Calculated properties

Compound, Space group, System, Functional, Remark, Isotropic ⁷³Ge hyperfine constant [MHz], ⁷³Ge axial hyperfine parameter b (defined by A∥ = a + 2b) [MHz]
diamond-cubic Ge, "Fd-3m, no. 227", "V_Ge–V_Ge center, at the measured lattice, charge -2, spin 1, about C2h symmetry, nucleus: Ge with 3 Ge at 2.49 to 2.51 Å, 3.35 Å from the atom with the most spin, mean of 2 alike", PBEsol on HSE06 geometries, the ground state is unsure; probably depends on the cell's size; the isotropic part lacks core polarization, -28.9, -0.75